| crystal | symmetry | system | functional | remark | result |
|---|---|---|---|---|---|
| Si$_3$N$_4$ | - | recoiling Si atom, β-Si$_3$N$_4$ lattice, 182 atoms, T = 0 K, one run, 81 eV primary knock-on atom with 4 bonds to N, launched along [-0.9 -0.1 1 -0.09] at 56° to the vector to a bonded neighbour, aimed to miss the N atom 3.0 Å ahead by 1.3 Å | PBEsol on r2SCAN geometries | not checked against measurements | trajectory maximum of E$_{pot}$ − E$_{pot}$(perfect crystal) 52.18 eV |
| MgO | Fm-3m | recoiling O atom, bonded to 6 Mg, 184-atom cell at 0 K, kicked along [-0.73 -0.14 -1], 37° from pointing at a bonded neighbour, on a line that passes 0.6 Å from the O atom 2.9 Å ahead, one trajectory after a recoil of 27.1 eV | HSE06 on r2SCAN geometries | not checked against measurements | trajectory maximum of E$_{pot}$ − E$_{pot}$(perfect crystal) 20.52 eV |
| Si | Fd-3m | recoiling Si atom, bonded to 4 Si, 144-atom cell at 0 K, kicked along [-1 0.03 0.54], 40° from pointing at a bonded neighbour, on a line that passes 1.1 Å from the Si atom 3.7 Å ahead, one trajectory after a recoil of 24.8 eV | r2SCAN molecular dynamics | - | potential energy relative to the perfect crystal at 3.47 fs 1.37 eV; potential energy relative to the perfect crystal at 5.26 fs 2.99 eV; potential energy relative to the perfect crystal at 8.09 fs 5.70 eV; potential energy relative to the perfect crystal at 11.15 fs 6.64 eV; potential energy relative to the perfect crystal at 16.53 fs 6.20 eV; potential energy relative to the perfect crystal at 24.68 fs 10.87 eV |
| SiC | F-43m | recoiling C atom, primary knock-on atom with 4 bonds to Si, given 24.8 eV of kinetic energy roughly 3° from [110], 33° from head-on with a bonded neighbor, aimed 0.2 Å wide of the C atom 3.1 Å ahead, one 184-atom simulation at 0 K | r²SCAN | not checked against measurements | trajectory maximum of E$_{pot}$ − E$_{pot}$(perfect crystal) 20.95 eV |